Q: What does harmonic transition-state theory on RPBE//rev-vdW-DF2 give for CH3CH2CH2CH(ads) → CH3CH2CH2C(ads) + H(ads) on the Mo(110) surface?
A: The log10 of the rate constant of the forward reaction in s⁻¹ at 200 °C is 12.4, the log10 of the rate constant of the forward reaction in s⁻¹ at 300 °C is 12.7, the log10 of the rate constant of the forward reaction in s⁻¹ at 400 °C is 12.9 and the common logarithm of the rate constant of the back reaction in s⁻¹ per site, at 300 °C and unit coverages is 5.4.

Q: What does harmonic transition-state theory on rev-vdW-DF2 give for the reaction Ru(EtCp)* → Ru(cyclo[C(CHCH3)CHCHCHCH])* + H* on Ru(0001) (remark: this method missed its lab check on barriers)?
A: The log10 of the rate constant of the forward reaction in s⁻¹ at 200 °C is 6.3, the log10 of the rate constant of the forward reaction in s⁻¹ at 300 °C is 7.3, the log10 of the rate constant of the forward reaction in s⁻¹ at 400 °C is 8.1 and the common logarithm of the rate constant of the back reaction in s⁻¹ per site, at 300 °C and unit coverages is 5.7.